Simulation summary

r²SCAN run on Ti2ZrSi3O12 (#1) (remark: doubtful: it includes the strain energy of another functional's geometry) finished: mixing energy relative to TiSiO4 and ZrSiO4 in the P2 structure = -2.851 meV/atom